a-Ta₂O₅, reaction Ta-O + CH3OH → Ta-OCH3 + H-O of one molecule with one Ta-O bond, scission of a representative 1.84 Å bond, with 6 O around the attacked tantalum and 2 Ta subtending 145° at the leaving oxygen / transition-state theory on r2SCAN+rVV10 (remark: not checked against measurements; a learned potential made the glass; other bonds change too; may be several orders of magnitude too high; the search is unsure in glasses with a metal; rough, as the saddle's unstable mode wasn't resolved; the attacked bond doesn't fully break; includes a lasting rearrangement of the glass; a higher saddle may lie on the way; the search may have missed a lower form; no tunnelling or back reaction) / log10 per-bond rate (s⁻¹, equilibrated with 1 bar of gas, 25 °C): -28.4
a-ZnSnO₃, reaction Zn-O + NH3 → Zn-NH2 + H-O of one molecule with one Zn-O bond, for one 1.92 Å Zn–O bond chosen for a low-energy transition state, attacked Zn bonded to 4 O, leaving O bonded to 2 Zn and 1 Sn at 123° and 125° to that bond / transition-state theory on r2SCAN+rVV10 (remark: not checked against measurements; a learned potential made the glass; other bonds change too; the search is unsure in glasses with a metal; rough, as the saddle's unstable mode wasn't resolved; the attacked bond doesn't fully break; no tunnelling or back reaction) / log10 per-bond rate (s⁻¹, equilibrated with 1 bar of gas, 400 °C): -2.9 / log10 per-bond rate (s⁻¹, equilibrated with 1 bar of gas, 900 °C): 0.2
a-TiO₂, reaction Ti-O + H2S → Ti-SH + H-O of one molecule with one Ti-O bond, one bond selected for low ETS, r = 1.88 Å, CN(attacked Ti) = 6 O, CN(leaving O) = 3 Ti, θ(Ti–O–Ti) = 94° and 131° relative to the bond / transition-state theory on r2SCAN+rVV10 (remark: not checked against measurements; a learned potential made the glass; other bonds change too; may be several orders of magnitude too high; the search is unsure in glasses with a metal; the attacked bond doesn't fully break; includes a lasting rearrangement of the glass; a higher saddle may lie on the way; no tunnelling or back reaction) / log10 per-bond rate (s⁻¹, equilibrated with 1 bar of gas, 25 °C): -8.6
amorphous CaMgSi2O6, reaction Ca-O + NH3 → Ca-NH2 + H-O of one molecule with one Ca-O bond, at one 2.36 Å bond picked as typical, with the attacked Ca bonded to 6 O, and the leaving O to 1 Si, 1 Mg and 1 Ca at angles of 104° and 129° to the bond / transition-state theory on r2SCAN+rVV10 (remark: not checked against measurements; a learned potential made the glass; other bonds change too; may be several orders of magnitude too high; the search is unsure in glasses with a metal; the attacked bond doesn't fully break; no tunnelling or back reaction) / log10 per-bond rate (s⁻¹, equilibrated with 1 bar of gas, 25 °C): -28.6
a-MgSiO₃, reaction Si-O + H2 → Si-H + H-O of one molecule with one Si-O bond, single typical site, bond length 1.63 Å, target Si coordination: 4 O, leaving O coordination: 1 Si and 2 Mg, angles to the bond at O: 117°, 125° / transition-state theory on r2SCAN+rVV10 (remark: not checked against measurements; a learned potential made the glass; other bonds change too; may be several orders of magnitude too high; the search is unsure in glasses with a metal; the highest of 3 saddles; rough, as the saddle's unstable mode wasn't resolved; a higher saddle may lie on the way; no tunnelling or back reaction) / log10 per-bond rate (s⁻¹, equilibrated with 1 bar of gas, 25 °C): -37.1